Relaxed structures from a DFT study of Ga on Al's site at the Al core of the 90° Shockley partial in AlSb (F-43m)

They can include metastable forms and reference structures, such as a clean host or a free molecule. Learned potentials proposed many of the starting structures, and made any amorphous part.

The defect in the dipole's cell (Al287GaSb288, charge +2), relaxed in r2SCAN:
576
Lattice="21.3824 -21.4636 0.0156 23.9224 21.4636 -0.0279 0 0 17.4789" pbc="T T T"
Sb 22.253 -18.338 0.02
Al 24.747 -17.429 0.027
Sb 24.633 -14.754 0.015
Sb 17.071 -14.749 0.015
Al 19.599 -13.855 0.017
Al 27.115 -13.809 0.009
Sb 11.958 -11.182 0.026
Sb 19.563 -11.173 0.01
Al 22.089 -10.283 0.007
Sb 22.128 -7.603 0.002
Al 9.392 -6.662 0.022
Al 24.651 -6.701 -0.001
Al 32.134 -6.749 0.018
Sb 32.196 -4.073 0.017
Sb 9.316 -3.968 0.028
Al 4.185 -3.121 0.023
Al 1.246 0.456 0.034
Al 15.634 0.694 0.001
Sb 8.3 3.136 0.001
Sb 38.589 3.085 0.015
Al 25.567 4.044 -0.009
Al 41.113 4.036 -0.005
Sb 33.326 6.649 0.036
Sb 18.181 6.728 -0.007
Sb 25.688 6.718 -0.004
Al 20.696 7.608 -0.009
Al 28.228 7.606 0.005
Al 35.871 7.571 0.004
Sb 20.721 10.275 0
Sb 28.272 10.289 0.002
Al 15.721 11.125 0.023
Al 23.228 11.184 -0.006
Al 30.806 11.182 0.018
Sb 23.192 13.86 -0.008
Sb 30.788 13.874 0.003
Al 18.188 14.672 -0.012
Al 25.704 14.759 -0.008
Sb 25.593 17.436 -0.015
Al 20.552 18.312 -0.017
Sb 3.809 -0.452 0.113
Al 8.814 0.481 0.111
Al 33.304 3.946 0.089
Sb 15.695 13.781 0.071
Al 34.718 -3.278 0.212
Sb 35.252 -0.669 0.735
Sb 37.897 -0.667 1.934
Al 12.011 0.708 1.895
Al 13.255 -6.642 2.133
Sb 13.307 -3.933 2.054
Al 15.934 -3.143 2.143
Sb 31.345 -0.501 2.123
Al 26.473 0.469 2.099
Sb 11.847 3.312 2.123
Al 9.459 7.658 2.127
Sb 18.49 -18.324 2.197
Al 21.002 -17.421 2.204
Sb 20.873 -14.749 2.198
Sb 28.36 -14.712 2.178
Al 15.755 -13.896 2.2
Al 23.383 -13.854 2.197
Sb 15.75 -11.192 2.193
Sb 23.343 -11.18 2.188
Sb 30.824 -11.16 2.166
Al 33.346 -10.352 2.179
Al 10.692 -10.25 2.215
Al 18.291 -10.291 2.197
Al 25.849 -10.274 2.19
Sb 33.339 -7.707 2.183
Sb 18.335 -7.6 2.199
Sb 25.881 -7.602 2.182
Sb 10.701 -7.535 2.208
Al 20.879 -6.713 2.188
Al 28.392 -6.716 2.177
Sb 5.509 -3.989 2.214
Sb 21.014 -4.03 2.189
Sb 28.494 -4.04 2.173
Al 38.264 -3.309 2.189
Al 31.006 -3.175 2.196
Al 23.559 -3.116 2.175
Al 8.035 -3.038 2.247
Sb 16.392 -0.476 2.219
Sb 23.909 -0.449 2.155
Al 18.967 0.455 2.167
Al 42.802 0.474 2.156
Sb 4.61 3.12 2.194
Sb 19.266 3.119 2.171
Sb 26.833 3.131 2.163
Al 37.185 3.891 2.196
Al 21.796 4.029 2.17
Al 29.415 4 2.176
Al 7.059 4.095 2.165
Al 14.37 4.122 2.199
Sb 37.134 6.61 2.182
Sb 21.918 6.701 2.177
Sb 29.503 6.688 2.182
Sb 14.432 6.766 2.174
Al 16.952 7.598 2.187
Al 24.437 7.615 2.179
Al 32.06 7.558 2.23
Sb 16.967 10.253 2.203
Sb 24.483 10.293 2.181
Sb 32.088 10.266 2.202
Al 19.468 11.153 2.186
Al 27.007 11.195 2.184
Sb 19.431 13.822 2.187
Sb 26.987 13.878 2.18
Al 21.923 14.737 2.178
Al 29.513 14.788 2.189
Sb 21.806 17.411 2.168
Al 24.295 18.327 2.167
Sb 23.943 20.999 2.177
Al 35.834 -6.858 2.297
Al 5.137 0.472 2.261
Sb 34.536 3.036 2.323
Sb 35.798 -4.208 2.425
Sb 7.77 -0.354 2.424
Al 33.792 0.457 2.656
Sb 12.742 -0.471 4.146
Al 38.912 0.454 4.236
Al 12.117 -3.097 4.302
Sb 27.59 -0.453 4.32
Sb 41.5 -0.463 4.279
Al 30.097 0.463 4.251
Sb 15.554 3.136 4.346
Al 25.572 4.035 4.346
Al 41.109 4.026 4.347
Sb 10.7 6.839 4.319
Al 20.553 18.333 4.345
Sb 22.257 -18.337 4.387
Al 24.752 -17.429 4.396
Sb 17.068 -14.76 4.379
Sb 24.627 -14.76 4.382
Al 19.598 -13.865 4.38
Al 27.12 -13.856 4.38
Sb 11.959 -11.194 4.392
Sb 19.567 -11.185 4.375
Sb 27.074 -11.193 4.371
Al 22.091 -10.291 4.373
Al 29.574 -10.315 4.358
Al 14.487 -10.249 4.371
Sb 29.573 -7.664 4.362
Sb 22.132 -7.613 4.366
Sb 14.507 -7.537 4.352
Al 32.095 -6.89 4.368
Al 17.068 -6.673 4.375
Al 24.651 -6.705 4.364
Al 9.443 -6.575 4.401
Sb 32.092 -4.256 4.357
Sb 39.489 -4.104 4.402
Sb 17.163 -3.975 4.381
Sb 24.779 -4.029 4.356
Sb 9.453 -3.84 4.411
Al 4.154 -3.131 4.387
Al 19.755 -3.119 4.363
Al 27.3 -3.124 4.353
Sb 3.803 -0.458 4.38
Sb 20.091 -0.449 4.401
Al 1.268 0.462 4.358
Al 15.235 0.484 4.425
Al 22.675 0.46 4.352
Sb 23.026 3.123 4.35
Sb 30.664 3.095 4.387
Sb 38.565 3.112 4.362
Sb 8.212 3.266 4.392
Al 18.068 4.025 4.364
Al 10.669 4.206 4.373
Sb 33.321 6.637 4.442
Sb 18.166 6.691 4.37
Sb 25.697 6.715 4.357
Al 20.678 7.589 4.363
Al 28.236 7.611 4.361
Al 35.872 7.556 4.376
Al 13.212 7.651 4.365
Sb 13.211 10.295 4.366
Sb 20.713 10.258 4.365
Sb 28.287 10.301 4.364
Al 15.73 11.112 4.397
Al 23.218 11.173 4.366
Al 30.824 11.212 4.378
Sb 15.716 13.759 4.441
Sb 23.182 13.848 4.362
Sb 30.831 13.918 4.369
Al 18.19 14.691 4.382
Al 25.691 14.748 4.362
Sb 25.571 17.423 4.353
Al 33.291 3.931 4.509
Al 34.513 -3.304 4.602
Al 8.808 0.684 4.748
Sb 34.012 -0.683 5.141
Al 11.129 0.685 5.91
Sb 31.353 -0.67 6.303
Sb 30.823 -11.153 6.549
Sb 18.348 -7.593 6.543
Al 28.373 -6.753 6.549
Al 20.888 -6.708 6.546
Sb 28.444 -4.09 6.546
Sb 21.021 -4.03 6.534
Al 30.959 -3.3 6.53
Al 23.564 -3.118 6.538
Sb 23.909 -0.452 6.527
Sb 37.909 -0.512 6.474
Al 26.442 0.484 6.519
Al 42.787 0.459 6.469
Sb 19.271 3.107 6.545
Sb 26.811 3.144 6.541
Sb 11.905 3.194 6.469
Al 21.797 4.018 6.537
Al 29.377 4.031 6.544
Al 14.392 4.072 6.539
Sb 14.435 6.729 6.533
Sb 21.918 6.694 6.545
Al 24.438 7.602 6.543
Al 9.459 7.66 6.523
Sb 24.478 10.279 6.548
Al 27.001 11.173 6.549
Sb 26.967 13.853 6.546
Al 21.927 14.747 6.546
Al 29.488 14.75 6.549
Sb 21.811 17.425 6.534
Al 24.302 18.338 6.538
Sb 23.97 21.015 6.515
Sb 18.465 -18.337 6.563
Al 20.984 -17.437 6.571
Sb 20.861 -14.762 6.569
Sb 28.353 -14.707 6.585
Al 23.374 -13.867 6.569
Al 15.799 -13.849 6.566
Sb 15.771 -11.16 6.552
Sb 23.332 -11.192 6.561
Al 10.693 -10.253 6.577
Al 18.308 -10.277 6.555
Al 25.838 -10.29 6.554
Al 33.339 -10.323 6.569
Sb 33.335 -7.675 6.578
Sb 25.863 -7.622 6.551
Sb 10.704 -7.539 6.579
Al 35.843 -6.847 6.635
Al 13.253 -6.627 6.558
Sb 5.461 -4.037 6.566
Sb 13.309 -3.915 6.565
Al 38.227 -3.193 6.564
Al 7.968 -3.075 6.582
Al 15.917 -3.053 6.59
Al 4.883 0.452 6.624
Al 18.821 0.454 6.598
Sb 4.585 3.126 6.576
Al 37.281 4.013 6.583
Al 7.042 4.099 6.602
Sb 29.489 6.711 6.555
Sb 37.193 6.697 6.559
Al 16.944 7.591 6.559
Al 32.041 7.589 6.597
Sb 16.968 10.249 6.58
Sb 32.082 10.287 6.57
Al 19.472 11.14 6.552
Sb 19.445 13.803 6.552
Sb 35.811 -4.196 6.714
Sb 7.368 -0.453 6.687
Sb 16.207 -0.376 6.743
Sb 34.741 3.085 6.699
Al 35.478 0.5 7.021
Sb 11.124 -0.441 8.37
Al 11.786 -3.045 8.645
Sb 27.76 -0.449 8.639
Al 39.163 0.445 8.606
Al 30.356 0.459 8.602
Sb 19.564 -11.176 8.745
Sb 27.087 -11.148 8.744
Al 14.497 -10.274 8.742
Al 22.09 -10.283 8.744
Al 29.593 -10.262 8.731
Sb 14.54 -7.579 8.718
Sb 22.128 -7.603 8.736
Sb 29.619 -7.599 8.738
Al 17.094 -6.703 8.732
Al 24.651 -6.7 8.735
Sb 39.483 -4.128 8.723
Sb 17.226 -4.023 8.718
Sb 24.782 -4.019 8.727
Al 19.793 -3.132 8.724
Al 27.309 -3.109 8.724
Sb 20.167 -0.47 8.701
Sb 41.671 -0.468 8.693
Al 22.694 0.463 8.7
Sb 8.299 3.125 8.739
Sb 23.03 3.126 8.723
Sb 30.694 3.116 8.703
Sb 15.641 3.265 8.728
Al 25.568 4.042 8.727
Al 41.114 4.034 8.736
Al 10.732 4.128 8.66
Al 18.132 4.092 8.73
Sb 18.205 6.743 8.739
Sb 25.687 6.715 8.734
Sb 10.707 6.776 8.687
Al 13.212 7.622 8.715
Al 20.708 7.622 8.733
Al 28.225 7.6 8.743
Al 35.871 7.571 8.744
Sb 13.214 10.267 8.722
Sb 20.73 10.286 8.741
Sb 28.265 10.281 8.741
Al 23.234 11.189 8.733
Sb 23.191 13.863 8.732
Sb 30.77 13.855 8.742
Al 18.19 14.675 8.728
Al 25.701 14.758 8.733
Sb 25.584 17.434 8.726
Al 20.555 18.314 8.723
Sb 22.24 -18.341 8.762
Al 24.732 -17.43 8.769
Sb 17.072 -14.751 8.755
Sb 24.628 -14.755 8.757
Al 19.6 -13.857 8.755
Al 27.11 -13.81 8.754
Sb 11.958 -11.183 8.766
Al 9.368 -6.682 8.765
Al 32.135 -6.749 8.756
Sb 32.197 -4.073 8.756
Sb 9.274 -4.001 8.771
Al 4.173 -3.125 8.764
Al 8.638 0.438 8.838
Al 1.232 0.453 8.778
Sb 38.59 3.085 8.755
Al 33.303 3.946 8.827
Sb 33.325 6.649 8.775
Al 15.721 11.128 8.763
Al 30.798 11.169 8.757
Sb 15.696 13.785 8.81
Sb 3.785 -0.458 8.856
Al 34.719 -3.277 8.952
Al 15.079 0.681 9.03
Sb 35.254 -0.668 9.475
Al 12.731 0.68 10.162
Sb 37.899 -0.666 10.673
Sb 13.324 -3.893 10.77
Al 26.485 0.47 10.829
Sb 11.94 3.188 10.81
Sb 18.489 -18.325 10.941
Al 21 -17.422 10.948
Sb 20.871 -14.749 10.939
Sb 28.359 -14.721 10.918
Al 15.754 -13.896 10.94
Al 23.381 -13.854 10.939
Sb 15.75 -11.193 10.932
Sb 23.342 -11.179 10.928
Sb 30.822 -11.159 10.906
Al 18.292 -10.294 10.931
Al 25.847 -10.271 10.93
Al 33.343 -10.347 10.917
Sb 33.338 -7.703 10.923
Sb 18.339 -7.606 10.925
Sb 25.879 -7.599 10.921
Sb 10.71 -7.527 10.943
Al 20.88 -6.713 10.922
Al 28.39 -6.711 10.918
Al 13.261 -6.606 10.864
Sb 21.019 -4.032 10.916
Sb 28.491 -4.035 10.912
Al 38.264 -3.308 10.929
Al 31.004 -3.175 10.935
Al 15.968 -3.08 10.88
Al 23.563 -3.114 10.909
Sb 16.562 -0.46 10.926
Sb 31.339 -0.499 10.86
Sb 23.93 -0.449 10.872
Al 19.054 0.45 10.918
Al 42.808 0.474 10.905
Sb 4.6 3.115 10.934
Sb 19.306 3.12 10.909
Sb 26.837 3.134 10.901
Al 37.184 3.891 10.936
Al 21.816 4.034 10.913
Al 29.417 4.002 10.915
Al 7.052 4.082 10.887
Al 14.38 4.174 10.869
Sb 37.133 6.61 10.921
Sb 21.93 6.706 10.917
Sb 29.505 6.69 10.921
Sb 14.454 6.809 10.916
Al 16.968 7.621 10.921
Al 24.445 7.619 10.92
Al 9.459 7.658 10.859
Sb 16.978 10.272 10.942
Sb 24.485 10.295 10.921
Sb 32.092 10.269 10.942
Al 19.476 11.166 10.925
Al 27.007 11.193 10.924
Sb 19.436 13.832 10.927
Sb 26.981 13.874 10.921
Al 21.928 14.743 10.919
Al 29.506 14.779 10.929
Sb 21.808 17.416 10.91
Al 24.297 18.329 10.911
Sb 23.952 21.002 10.935
Al 10.695 -10.243 10.954
Al 35.834 -6.856 11.037
Sb 5.494 -4.001 10.955
Al 8.017 -3.055 10.994
Al 5.097 0.463 11.017
Al 32.061 7.561 10.97
Sb 34.534 3.036 11.062
Sb 35.798 -4.206 11.165
Sb 7.7 -0.38 11.184
Al 33.789 0.457 11.394
Sb 12.777 -0.396 12.694
Al 12.16 -3.003 13.01
Sb 41.498 -0.462 13.023
Al 15.278 0.46 13.041
Al 30.095 0.464 12.991
Al 38.91 0.455 12.977
Sb 15.568 3.129 13.02
Al 10.725 4.167 12.993
Sb 10.711 6.811 13.031
Sb 22.259 -18.336 13.133
Al 24.754 -17.43 13.136
Sb 17.067 -14.759 13.12
Sb 24.628 -14.76 13.124
Al 19.597 -13.864 13.121
Al 27.121 -13.857 13.115
Sb 11.96 -11.191 13.131
Sb 19.566 -11.184 13.114
Sb 27.074 -11.193 13.11
Al 22.09 -10.289 13.113
Al 29.573 -10.313 13.095
Al 14.487 -10.242 13.107
Sb 29.572 -7.662 13.102
Sb 22.131 -7.611 13.105
Sb 14.509 -7.529 13.08
Al 32.094 -6.889 13.109
Al 17.078 -6.69 13.105
Al 24.649 -6.701 13.104
Al 9.456 -6.558 13.132
Sb 32.09 -4.255 13.097
Sb 39.489 -4.102 13.143
Sb 17.189 -4.003 13.093
Sb 24.777 -4.025 13.095
Sb 9.491 -3.822 13.136
Al 4.158 -3.133 13.131
Al 19.778 -3.127 13.099
Al 27.299 -3.12 13.094
Sb 20.213 -0.468 13.117
Sb 27.587 -0.449 13.062
Al 1.28 0.463 13.122
Al 22.755 0.461 13.095
Sb 23.046 3.129 13.096
Sb 30.664 3.096 13.127
Sb 38.564 3.112 13.103
Sb 8.243 3.271 13.109
Al 18.071 4.025 13.077
Al 25.585 4.042 13.091
Al 41.107 4.026 13.089
Sb 18.175 6.693 13.102
Sb 25.705 6.721 13.099
Al 20.684 7.592 13.098
Al 28.243 7.617 13.102
Al 35.872 7.558 13.115
Al 13.209 7.664 13.089
Sb 13.208 10.306 13.107
Sb 20.717 10.261 13.104
Sb 28.293 10.307 13.104
Al 15.73 11.116 13.134
Al 23.222 11.176 13.106
Al 30.83 11.22 13.117
Sb 23.185 13.851 13.104
Sb 30.842 13.927 13.106
Al 18.19 14.694 13.122
Al 25.694 14.75 13.104
Sb 25.574 17.425 13.097
Al 20.553 18.334 13.088
Sb 3.82 -0.458 13.165
Al 33.29 3.933 13.248
Sb 33.321 6.639 13.182
Sb 15.716 13.762 13.181
Al 34.512 -3.304 13.342
Al 8.767 0.684 13.464
Sb 34.008 -0.682 13.88
Ga 11.129 0.764 14.405
Sb 31.35 -0.67 15.044
Sb 37.904 -0.513 15.212
Al 42.783 0.461 15.212
Sb 11.89 3.214 15.162
Al 14.373 4.074 15.17
Al 9.47 7.649 15.232
Sb 18.466 -18.335 15.304
Al 20.986 -17.434 15.313
Sb 20.861 -14.759 15.31
Sb 28.361 -14.707 15.318
Al 23.374 -13.865 15.308
Al 15.798 -13.847 15.304
Sb 15.77 -11.158 15.288
Sb 23.331 -11.19 15.301
Sb 30.827 -11.162 15.28
Al 18.309 -10.28 15.297
Al 25.838 -10.289 15.292
Al 33.34 -10.323 15.31
Al 10.697 -10.247 15.316
Sb 33.334 -7.675 15.32
Sb 18.35 -7.598 15.284
Sb 25.861 -7.62 15.291
Sb 10.712 -7.53 15.313
Al 28.372 -6.752 15.289
Al 20.89 -6.712 15.29
Al 13.26 -6.616 15.286
Sb 28.442 -4.089 15.287
Sb 5.484 -4.026 15.305
Sb 21.028 -4.034 15.279
Sb 13.315 -3.899 15.281
Al 30.957 -3.3 15.271
Al 38.225 -3.193 15.304
Al 8.005 -3.088 15.307
Al 15.944 -3.138 15.307
Al 23.572 -3.118 15.283
Sb 16.386 -0.472 15.271
Sb 23.931 -0.453 15.293
Al 18.97 0.455 15.282
Al 26.457 0.486 15.274
Sb 4.608 3.129 15.312
Sb 19.27 3.118 15.272
Sb 26.817 3.147 15.287
Al 21.804 4.027 15.277
Al 29.381 4.035 15.287
Al 37.279 4.014 15.322
Al 7.065 4.101 15.318
Sb 14.433 6.729 15.257
Sb 21.922 6.7 15.283
Sb 29.492 6.715 15.297
Sb 37.192 6.698 15.298
Al 16.944 7.591 15.281
Al 24.443 7.607 15.283
Al 32.044 7.594 15.338
Sb 16.967 10.248 15.316
Sb 24.483 10.284 15.288
Sb 32.086 10.293 15.309
Al 19.472 11.138 15.289
Al 27.006 11.18 15.289
Sb 19.445 13.801 15.291
Sb 26.977 13.86 15.286
Al 21.927 14.747 15.286
Al 29.501 14.759 15.287
Sb 21.811 17.424 15.275
Al 24.302 18.338 15.28
Sb 23.965 21.014 15.264
Al 35.841 -6.847 15.375
Al 4.956 0.463 15.389
Sb 34.74 3.085 15.438
Sb 35.809 -4.196 15.454
Sb 7.477 -0.453 15.483
Al 35.474 0.5 15.76
Sb 11.454 -0.359 17.048
Al 39.156 0.445 17.344
Al 30.358 0.459 17.347
Al 10.711 4.156 17.348
Al 11.846 -3.033 17.402
Sb 27.763 -0.451 17.393
Sb 41.661 -0.471 17.43
Sb 30.696 3.115 17.445
Sb 15.547 3.296 17.438
Sb 10.707 6.795 17.419
Al 13.217 7.613 17.445
Sb 27.089 -11.148 17.48
Al 14.497 -10.275 17.479
Al 29.597 -10.27 17.464
Sb 14.537 -7.578 17.452
Sb 29.621 -7.606 17.474
Al 17.095 -6.719 17.476
Sb 39.481 -4.131 17.462
Sb 17.233 -4.035 17.468
Sb 24.783 -4.021 17.473
Al 19.801 -3.14 17.469
Al 27.31 -3.11 17.468
Sb 20.159 -0.474 17.466
Al 22.695 0.463 17.458
Sb 23.024 3.127 17.466
Al 18.112 4.074 17.46
Sb 13.217 10.259 17.462
